Computed values

- Y8GaP3Se4 (R-3m): r2SCAN ħω_p 3.38 eV, rms electron group velocity at E_F 6.33 ×10⁵ m/s, λ × ρ_0 27.7 ×10⁻¹⁶ Ω m², minimum plasma energy ħω_p 3.19 eV, max. plasma freq. 3.47 eV, ρλ product along the best axis 26.4 ×10⁻¹⁶ Ω m²
- Nb2Co21B6 (Fm-3m): r2SCAN net magnetic moment μ 0.86 Bohr magnetons per atom
- PdZrTe3 (P21/m): r2SCAN+rVV10 per-atom electron population of the occupied Pd(4d) states 9.3, E_F-referenced center of mass of the occupied Pd 4d partial DOS -3.20 eV, per-atom electron population of the occupied Zr(4d) states 3.0, E_F-referenced center of mass of the occupied Zr 4d partial DOS -2.32 eV, per-atom electron population of the occupied Te(5s) states 1.8, E_F-referenced center of mass of the occupied Te 5s partial DOS -11.17 eV
- CaPd4As2 (P42/mnm): r2SCAN ρλ along the worst axis 20.0 ×10⁻¹⁶ Ω m²
- CsAcPtO3 (C2/m): r2SCAN electron effective mass for density of states calculations 1.8 m_e, effective density of states in the conduction band at room temperature 5.9e+19 cm⁻³, energy separation between the two lowest conduction bands 0.11 eV, m_h* 2.6 m_e, hole DOS effective mass 6.2 m_e, effective density of states in the valence band at room temperature 3.9e+20 cm⁻³
- C4H4Li2O6 (P21/c): HSE06 computed bandgap 6.22 eV
- NbCoSn half-Heusler: r2SCAN ratio of bulk to shear moduli (K/G) 1.98, longitudinal elastic wave velocity (v_l) 5.73 km s⁻¹, speed of sound (transverse waves) 3.15 km s⁻¹, Debye-averaged speed of sound 3.51 km s⁻¹, Debye characteristic temperature 404 K, minimum lattice thermal conductivity κ_min 1.0 W/(m·K)
- VRhPt2 (Amm2): r2SCAN ħω_p 3.12 eV, rms electron group velocity at E_F 2.63 ×10⁵ m/s, λ × ρ_0 15.0 ×10⁻¹⁶ Ω m², minimum plasma energy ħω_p 2.59 eV, max. plasma freq. 3.41 eV, ρλ product along the best axis 13.1 ×10⁻¹⁶ Ω m²
- Ag2HgCl4 (I-42m): r2SCAN+rVV10 electron effective mass 0.37 m_e
- PbFe3(PO4)(SO4)(OH)6 (R3m): r2SCAN+U per-atom electron population of the occupied O(2p) states 5.0, VBM-referenced center of mass of the occupied O 2p partial DOS -3.15 eV
- La2OSe2 (P21/c): r2SCAN per-atom electron population of the occupied Se(4p) states 4.6, VBM-referenced center of mass of the occupied Se 4p partial DOS -1.51 eV
- SrAu3 (Pmmm): r2SCAN imaginary dielectric function ε_2 (interband only) at 0.5 eV 1.6, imaginary dielectric function ε_2 (interband only) at 0.75 eV 1.6, imaginary dielectric function ε_2 (interband only) at 1 eV 3.7, imaginary dielectric function ε_2 (interband only) at 1.25 eV 9.7, imaginary dielectric function ε_2 (interband only) at 1.5 eV 21, imaginary dielectric function ε_2 (interband only) at 2 eV 13
- KSb4F13 (I4/m): r2SCAN+rVV10 m_h* (ab plane) 9.5 m_e, hole mass parallel to the c-axis 4.4 m_e
- Na8Cu5O10 (Cm): r2SCAN spacing between the uppermost valence band and the next one of like spin 0.00 eV
- La2PdPt3Si4 (P-4m2): r2SCAN minimum Pt–Si interatomic distance 2.46 Å, minimum Pd–Si interatomic distance 2.50 Å, minimum La–Si interatomic distance 3.23 Å
- C15 YFe2: r2SCAN imaginary dielectric function ε_2 (interband only) at 0.5 eV 58, imaginary dielectric function ε_2 (interband only) at 0.75 eV 37, imaginary dielectric function ε_2 (interband only) at 1 eV 31, imaginary dielectric function ε_2 (interband only) at 1.25 eV 30, imaginary dielectric function ε_2 (interband only) at 1.5 eV 26, imaginary dielectric function ε_2 (interband only) at 2 eV 24